DFT results

| Crystal | Symmetry | Case | Functional | Remark | Result |
|---|---|---|---|---|---|
| InCoSb | F-43m | Ni atom occupying a Co lattice site (NiCo), site fraction 1/8 | AM05 | doubtful: it includes the strain energy of another functional's geometry | substitutional energy -0.5 eV |
| Mo2RhPt | P4/mmm | neutral B interstitial defect (B(i)), 32-atom supercell, elemental reference states | PET-OMat-S (machine-learned potential) | - | ΔE_f 0.8 eV |